DFT results

Po₃TeCl₄ (Cm) | r2SCAN+D3(BJ) | mean nearest-neighbour distance of Po: 2.774 Å | mean nearest-neighbour distance of Te: 2.461 Å